{"compound": "tetragonal SnO", "system": "Li interstitial", "method": "DD-RSH-CAM", "remark": "a lower state may be missing; this method missed its lab check", "highest stable charge q [e]": 1, "lower limit of the stable charge states [e]": 0.00}
{"compound": "GaP", "system": "As-on-Ga substitution", "method": "r2SCAN with HSE06 band edges", "highest stable charge q [e]": 2, "lower limit of the stable charge states [e]": -1}
{"compound": "β-Si3N4", "system": "C-on-N substitution, substitutional on Wyckoff letter c (multiplicity 2), silicon coordination number 3, mean neighbour distance 1.73 Å", "method": "r2SCAN with HSE06 band edges", "remark": "this method missed its lab check", "highest stable charge q [e]": 1, "lower limit of the stable charge states [e]": -1}
{"compound": "vacancy of W in free-standing monolayer WS2 (2H) under 2% biaxial compression", "method": "dielectric-dependent range-separated hybrid r2SCAN", "remark": "a further charge may be stable", "highest accessible stable charge state q [e]": 1, "lower limit of the stable charge-state range [e]": -2}
{"compound": "α-TeO2", "system": "Ta-on-Te substitution", "method": "HSE06", "remark": "this method missed its lab check", "highest stable charge q [e]": 1, "lower limit of the stable charge states [e]": -1}
{"compound": "m-ZrO2", "system": "Si-on-O substitution, 4e site, 3 Zr + 1 O neighbors, mean distance 2.21 Å", "method": "HSE06", "highest stable charge q [e]": 6}
{"compound": "3R-MoS2", "space_group": "R3m", "system": "Ga on Mo's site", "method": "r2SCAN+rVV10 with HSE06 band edges", "remark": "this method missed its lab check", "highest stable charge q [e]": 0.00}
{"compound": "rutile MgF2", "space_group": "P42/mnm", "system": "In-on-Mg substitution", "method": "DD-RSH-CAM", "remark": "a further charge may be stable; this method missed its lab check", "highest stable charge q [e]": 1, "lower limit of the stable charge states [e]": -1}
{"compound": "Ge4Se3S", "space_group": "P-1", "system": "Cl-on-Se substitution, alloy with ordered site occupancy, 2i crystallographic site with 3 adjacent germanium atoms, 2.56 Å away on average", "method": "HSE06", "remark": "this method missed its lab check", "highest stable charge q [e]": 1, "lower limit of the stable charge states [e]": -1}
{"compound": "Si2ON2", "space_group": "Cmc21", "system": "Cr interstitial", "method": "DD-RSH-CAM", "remark": "a lower state may be missing; a charge may not be stable; the carriers may be the host's own; this method missed its lab check", "highest stable charge q [e]": 3}
{"compound": "gamma-InSe", "space_group": "R3m", "system": "Ge on Se's site, on the 3a site with 3 In neighbours at a mean 2.65 Å", "method": "DD-RSH-CAM", "remark": "a further charge may be stable", "highest stable charge q [e]": 0.00}
{"compound": "AlAs", "system": "Sn-on-As substitution", "method": "DD-RSH-CAM", "remark": "a charge may not be stable; this method missed its lab check", "highest stable charge q [e]": 2}
{"compound": "GaN", "system": "C interstitial", "method": "HSE06", "remark": "a lower state may be missing; this method missed its lab check", "highest stable charge q [e]": 4, "lower limit of the stable charge states [e]": -1}
{"compound": "4H-SiC", "system": "Ru-on-C substitution, 2a site, CN = 4 (Si), d_avg = 1.89 Å", "method": "DD-RSH-CAM", "highest stable charge q [e]": 2}
{"compound": "ZnO", "system": "Co-on-Zn substitution", "method": "HSE06", "remark": "this method missed its lab check", "highest stable charge q [e]": 1, "lower limit of the stable charge states [e]": 0.00}
{"compound": "anosovite-type Ta3N5", "system": "Na interstitial", "method": "DD-RSH-CAM", "remark": "a lower state may be missing; this method missed its lab check", "highest stable charge q [e]": 1, "lower limit of the stable charge states [e]": 0.00}
{"compound": "C", "space_group": "Fd-3m", "system": "Ir on a lattice site", "method": "HSE06", "highest stable charge q [e]": 1, "lower limit of the stable charge states [e]": -1}
{"compound": "corundum-type Ga2O3", "system": "Sn-on-Ga substitution", "method": "r2SCAN with HSE06 band edges", "remark": "this method missed its lab check", "highest stable charge q [e]": 1, "lower limit of the stable charge states [e]": 0.00}
{"compound": "GeAsSe", "space_group": "Pnna", "system": "Ni interstitial", "method": "r2SCAN+rVV10 with HSE06 band edges", "remark": "a lower state may be missing; a further charge may be stable; a charge may not be stable", "highest stable charge q [e]": 2}
{"compound": "rhombohedral GeTe", "system": "Ir-on-Ge substitution", "method": "HSE06", "remark": "a further charge may be stable; this method missed its lab check", "highest stable charge q [e]": 1, "lower limit of the stable charge states [e]": -3}
{"compound": "α-quartz SiO2", "system": "C interstitial", "method": "DD-RSH-CAM", "remark": "a lower state may be missing; the carriers may be the host's own; a charge may not be stable; this method missed its lab check", "highest stable charge q [e]": 4}
{"compound": "HfZrO4", "space_group": "P21", "system": "Si on O's site, an ordered alloy, on the 2a site with 2 Zr + 1 Hf + 1 O neighbours at a mean 2.21 Å", "method": "HSE06", "highest stable charge q [e]": 6, "lower limit of the stable charge states [e]": -2}
{"compound": "Sb on S's site in free-standing monolayer 1T-SnS2", "method": "HSE06", "remark": "a further charge may be stable", "highest accessible stable charge state q [e]": 2, "lower limit of the stable charge-state range [e]": -1}
{"compound": "CuAu-ordered GaAlAs2", "space_group": "P-4m2", "system": "Sb on Ga's site, an ordered alloy", "method": "DD-RSH-CAM", "highest stable charge q [e]": 2}
{"compound": "lone O adatom on free-standing phosphorene-like (puckered) monolayer SnSe", "method": "dielectric-dependent range-separated hybrid r2SCAN", "remark": "a further charge may be stable", "highest accessible stable charge state q [e]": 2, "lower limit of the stable charge-state range [e]": -2}
{"compound": "2H-WSe2", "space_group": "P63/mmc", "system": "Cu on W's site", "method": "HSE06", "remark": "this method missed its lab check", "highest stable charge q [e]": 0.00, "lower limit of the stable charge states [e]": -2}
{"compound": "B3 AlP", "system": "W interstitial", "method": "HSE06", "remark": "a lower state may be missing; a charge may not be stable; this method missed its lab check", "highest stable charge q [e]": 3}
{"compound": "Dy2O3", "space_group": "Ia-3", "system": "Sn on Dy's site, on the 8a site with 6 O neighbours at a mean 2.28 Å", "method": "HSE06", "remark": "this method missed its lab check", "highest stable charge q [e]": 1, "lower limit of the stable charge states [e]": -1}
{"compound": "Al3YN4", "space_group": "Cm", "system": "Ti-on-Al substitution, chemically ordered alloy, 2a site, 4 N neighbors, mean bond length 1.95 Å", "method": "HSE06", "remark": "a further charge may be stable; this method missed its lab check", "highest stable charge q [e]": 1, "lower limit of the stable charge states [e]": 0.00}
{"compound": "zircon (ZrSiO4)", "system": "Cl-on-O substitution", "method": "HSE06", "remark": "this method missed its lab check", "highest stable charge q [e]": 1, "lower limit of the stable charge states [e]": -1}
{"compound": "As2Se3", "space_group": "C2/m", "system": "interstitial Si", "method": "DD-RSH-CAM", "remark": "a further charge may be stable; a charge may not be stable; a lower state may be missing; this method missed its lab check", "highest stable charge q [e]": 4}
{"compound": "rutile TiO2", "space_group": "P42/mnm", "system": "Pb-on-Ti substitution", "method": "r2SCAN with HSE06 band edges", "remark": "a further charge may be stable", "highest stable charge q [e]": 0.00, "lower limit of the stable charge states [e]": -2}